Q: What does r2SCAN+rVV10 give for the Ruddlesden-Popper phase Sr5Ti4O13 with 1 Ba substituted for Sr in a cell of 2 formula units (stress-free, space group Amm2) (remark: not checked against measurements; its symmetry isn't settled)?
A: The average distance from Sr to its bonded neighbors is 2.714 Å, the minimum first-shell bond length R_min of Sr is 2.465 Å, the Sr effective coordination number is 10.5, the max. Sr displacement from ideal site is 0.04 Å, the average distance from Ba to its bonded neighbors is 2.790 Å and the minimum first-shell bond length R_min of Ba is 2.762 Å.

Q: What does r2SCAN+rVV10 give for the 8-formula-unit perovskite SrZrO3 cell containing 1 La and 1 Na in place of Sr atoms (lowest arrangement found, stress-free, space group Pm) (remark: not checked against measurements)?
A: The average distance from Sr to its bonded neighbors is 2.653 Å, the minimum first-shell bond length R_min of Sr is 2.483 Å, the Sr effective coordination number is 7.7, the max. Sr displacement from ideal site is 0.25 Å, the average distance from La to its bonded neighbors is 2.559 Å and the minimum first-shell bond length R_min of La is 2.422 Å.

Q: What does r2SCAN+rVV10 give for a superlattice of alternating (110) layers of perovskite SrTiO3 and CaTiO3 (1 and 3 cation planes in turn, stress-free, space group Pcc2) (remark: not checked against measurements)?
A: The average distance from Sr to its bonded neighbors is 2.666 Å, the minimum first-shell bond length R_min of Sr is 2.476 Å, the Sr effective coordination number is 10.3, the max. Sr displacement from ideal site is 0.16 Å, the average distance from Ca to its bonded neighbors is 2.483 Å and the minimum first-shell bond length R_min of Ca is 2.297 Å.

Task: estimate the r2SCAN+rVV10 result for the P21/c monoclinic phase of HfO2 with Sr dopants at 6.25% of cation sites and charge-neutralizing O vacancies at 3.12% of sites (clamped to the polar phase's (001) plane at -2% biaxial strain, in its own lowest orientation, one quasi-random Hf30Sr2O62 cell).
Answer: mean bond length at Sr sites 2.392 Å

Task: estimate the r2SCAN+rVV10 result for the P21/c monoclinic phase of Hf0.5Zr0.5O2 with Sr dopants at 3.12% of cation sites and charge-neutralizing O vacancies at 1.56% of sites (clamped to the polar phase's (111) plane at +3% biaxial strain, in its own lowest orientation, one quasi-random Zr16Hf15SrO63 cell).
Answer: mean bond length at Sr sites 2.418 Å